First-principles data

| crystal | symmetry | case | functional | remark | result |
|---|---|---|---|---|---|
| AlSc | #221 | one F atom captured by the Sc monovacancy, F next to 2 Al and 3 Sc, including the vacancy's formation, F taken from HF with release of H2, removed Sc referred to the pure element | PBEsol on rescaled r²SCAN geometries | not checked against measurements | dissolution energy neglecting zero-point vibrations 0.89 eV; impurity solution energy after r2SCAN zero-point correction 0.82 eV |
| NiSi (nickel monosilicide) | #62 | chlorine interstitial, most stable site, Cl takes a site of Si and pushes that atom out, Cl next to 6 Ni and 3 Si, one Si atom moved from its own site to a site of Ni, host Ni displaced off the lattice sites, Cl taken from Cl2 gas | r²SCAN | not checked against measurements; the small cell strains the interstitial, raising its energy | dissolution energy neglecting zero-point vibrations 4.66 eV; zero-point-corrected energy of solution ΔE_sol 4.68 eV |
| Co interstitial in a-Si2N2O | - | charge +2, Fermi level at mid-gap, mean over cells' lowest sites | r²SCAN+rVV10 on r²SCAN geometries | not checked against measurements; a learned potential made the glass; the guest binds to a flaw of the glass in some cells; the glass settled further in some cells | dissolution energy relative to bulk Co 3.38 eV; solution energy relative to a free Co atom -1.51 eV |
| glassy Al3O3N | - | one H2O molecule, at one cell's lowest site, centred 2.11 Å from the nearest atom of the undisturbed glass, closest contact H to O 1.58 Å | r²SCAN on r²SCAN+rVV10 geometries | not checked against measurements; a learned potential made the glass; for the intact gas, which may also react with the glass | solution energy E_sol (gas-phase reference, negative = bound) 0.04 eV |
| an extra Mg atom in amorphous SiO2 of ordinary density, built by bond switching | - | charge 0, mean over cells' lowest sites | r²SCAN | not checked against measurements; the glass is a bond-switching model | dissolution energy relative to bulk Mg 0.55 eV; solution energy relative to a free Mg atom -1.16 eV |
| low-density a-SiO2 | - | one He atom, at one cell's lowest site, centred 3.09 Å from the nearest atom of the undisturbed glass, closest contact He to O 3.10 Å | rev-vdW-DF2 on r²SCAN+rVV10 geometries | not checked against measurements; the glass is a bond-switching model | solution energy E_sol (gas-phase reference, negative = bound) -0.04 eV |
| interstitial In in a-SiCN:H with 39 at.% H | - | charge 0, mean over cells' lowest sites | PBEsol on r²SCAN geometries | not checked against measurements; the glass is a bond-switching model | dissolution energy relative to bulk In 1.86 eV; solution energy relative to a free In atom -0.86 eV |
| Ru interstitial in a-Ni55W45 | - | relaxed from the largest voids, mean over sites | PBEsol on r²SCAN geometries | not checked against measurements; a learned potential made the glass | dissolution energy relative to bulk Ru 0.02 eV; solution energy at the saddle point of the lowest-barrier hop, relative to bulk Ru 2.48 eV |
| an extra Cu atom in amorphous LaAlO3 | - | charge +2, Fermi level at mid-gap, mean over cells' lowest sites | r²SCAN+rVV10 on r²SCAN geometries | not checked against measurements; a learned potential made the glass | dissolution energy relative to bulk Cu 1.55 eV; solution energy relative to a free Cu atom -2.58 eV |
| Ir interstitial in a-TaN | - | relaxed from the largest voids, mean over sites | RPBE on r²SCAN geometries | not checked against measurements; a learned potential made the glass; the glass settled further at some sites | dissolution energy relative to bulk Ir 0.77 eV |
| ZrN (zirconium mononitride) | #225 | zinc incorporated on the zirconium sublattice, rich limits set by the pure elements or spontaneous vacancies, ignoring other compounds | r²SCAN | not checked against measurements | heat of solution of bulk zinc at the Zr-rich limit 3.29 eV; heat of solution of bulk zinc at the N-rich limit 1.08 eV |
| Al3Sc (scandium trialuminide) | #221 | ruthenium incorporated on the aluminum sublattice | optB86b-vdW on r²SCAN geometries | not checked against measurements | solution energy of Ru relative to bulk Ru and bulk Al -0.39 eV |
| Pd2Si | P-62m | N trapped at a vacancy of Pd, the lowest of the inequivalent Pd sites, N next to 2 Si, including the vacancy's formation, N taken from NH3 with release of H2, removed Pd referred to the pure element | RPBE on rescaled r²SCAN geometries | not checked against measurements | dissolution energy neglecting zero-point vibrations 3.99 eV; impurity solution energy after r2SCAN zero-point correction 3.57 eV |
| ZrB2 (zirconium boride) | #191 | one H atom captured by the Zr monovacancy, H next to 1 B, including the vacancy's formation, H taken from H2 gas, removed Zr referred to the pure element | r²SCAN | not checked against measurements | dissolution energy neglecting zero-point vibrations 5.48 eV; zero-point-corrected energy of solution ΔE_sol 5.57 eV |
| Ru interstitial in a-Zr2Al2O7 | - | charge 0, mean over cells' lowest sites | r²SCAN+rVV10 on r²SCAN geometries | not checked against measurements; a learned potential made the glass | dissolution energy relative to bulk Ru 3.13 eV; solution energy relative to a free Ru atom -3.54 eV |
| extra Cu atom in fluorosilicate glass (SiOF) with 7% F | - | charge +1, Fermi level at mid-gap, mean over cells' lowest sites | DD-PBE0 on r²SCAN geometries | not checked against measurements; the glass is a bond-switching model | solution energy relative to a free Cu atom -1.98 eV |
| Ta2C (ditantalum carbide) | #164 | silver incorporated on the carbon sublattice | optB86b-vdW on r²SCAN geometries | not checked against measurements | dissolution energy of Ag with bulk Ag and diamond as reference states 8.71 eV |
| interstitial Bi in OSG (SiCOH) (a quarter of bridging linkages CH2) | - | charge 0, mean over cells' lowest sites | HSE06 on r²SCAN geometries | not checked against measurements; the glass is a bond-switching model | solution energy relative to a free Bi atom 0.08 eV |
| WSi2 (tungsten silicide) | #139 | aluminum incorporated on the silicon sublattice | RPBE on r²SCAN geometries | not checked against measurements; may not be converged with the cell's size | solution energy of Al relative to bulk Al and bulk Si -0.07 eV |
| NbAl3 (niobium trialuminide) | #139 | one F atom captured by the Nb monovacancy, F next to 2 Al, including the vacancy's formation, F taken from F2 gas, removed Nb referred to the pure element | RPBE on rescaled r²SCAN geometries | not checked against measurements | dissolution energy neglecting zero-point vibrations -0.22 eV; impurity solution energy after r2SCAN zero-point correction -0.20 eV |
| TiN | Fm-3m | O trapped at a vacancy of N, O next to 6 Ti, including the vacancy's formation, O taken from H2O with release of H2, removed N referred to the pure element | RPBE on rescaled r²SCAN geometries | not checked against measurements | dissolution energy neglecting zero-point vibrations 0.73 eV; impurity solution energy after r2SCAN zero-point correction 0.51 eV |
| glassy MgSiO3 | - | one H2 molecule, at one cell's lowest site, centred 2.43 Å from the nearest atom of the undisturbed glass, closest contact H to O 2.19 Å | r²SCAN+rVV10 | not checked against measurements; a learned potential made the glass | solution energy E_sol (gas-phase reference, negative = bound) -0.14 eV; zero-point correction to the dissolution energy 0.11 eV |
| TiSi2 (titanium disilicide) | #70 | niobium incorporated on the silicon sublattice | r²SCAN | not checked against measurements | solution energy of Nb relative to bulk Nb and bulk Si 1.43 eV |
| MoSi2 | I4/mmm | Ti on Si's site | r²SCAN | not checked against measurements; may not be converged with the cell's size | solution energy of Ti relative to bulk Ti and bulk Si 0.84 eV |
| an extra Co atom in fluorosilicate glass (SiOF) with 7% F | - | charge +1, Fermi level at mid-gap, mean over cells' lowest sites | r²SCAN | not checked against measurements; the glass is a bond-switching model | dissolution energy relative to bulk Co 2.61 eV; solution energy relative to a free Co atom -2.02 eV |
| Ir (iridium) | #225 | P bound to a monovacancy, P next to 12 Ir, including the vacancy's formation, P taken from PH3 with release of H2 | r²SCAN | not checked against measurements | dissolution energy neglecting zero-point vibrations 1.28 eV; zero-point-corrected energy of solution ΔE_sol 1.07 eV |
| RhAl | Pm-3m | O trapped at a vacancy of Rh, O next to 4 Al and 1 Rh, including the vacancy's formation, O taken from H2O with release of H2, removed Rh referred to the pure element | r²SCAN+rVV10 on rescaled r²SCAN geometries | not checked against measurements | dissolution energy neglecting zero-point vibrations 2.31 eV; impurity solution energy after r2SCAN zero-point correction 2.07 eV |
| an extra Ni atom in hydrogenated amorphous silicon carbonitride (SiCN:H) with 39% H | - | charge +3, Fermi level at mid-gap, mean over cells' lowest sites | r²SCAN | not checked against measurements; the glass is a bond-switching model; charge or spin leaves the guest in some cells; the glass settled further in some cells | dissolution energy relative to bulk Ni 7.23 eV; solution energy relative to a free Ni atom 2.64 eV |
| Ti5Si3 (pentatitanium trisilicide) | #193 | sodium incorporated on the titanium sublattice, the lowest of the inequivalent sites, rich limits set by the pure elements or spontaneous vacancies, ignoring other compounds | optB86b-vdW on r²SCAN geometries | not checked against measurements | heat of solution of bulk sodium at the Ti-rich limit 2.81 eV; heat of solution of bulk sodium at the Si-rich limit 1.57 eV |
| Co (cobalt metal) | #194 | B bound to a monovacancy, ferromagnetic, B next to 12 Co, including the vacancy's formation, B taken from B2H6 with release of H2 | r²SCAN on rescaled RPBE geometries | not checked against measurements; this functional tends to overestimate metals' moments | dissolution energy neglecting zero-point vibrations 1.07 eV; E_sol incl. RPBE ZPE 0.65 eV |
| an extra Sb atom in amorphous Si2N2O | - | charge +1, Fermi level at mid-gap, mean over cells' lowest sites | DD-PBE0 on r²SCAN geometries | not checked against measurements; a learned potential made the glass; the guest binds to a flaw of the glass in some cells | solution energy relative to a free Sb atom 0.22 eV |
| Pb interstitial in a-SiO2 | - | charge 0, mean over cells' lowest sites | PBEsol on r²SCAN geometries | not checked against measurements; a learned potential made the glass | dissolution energy relative to bulk Pb 2.79 eV; solution energy relative to a free Pb atom -0.56 eV |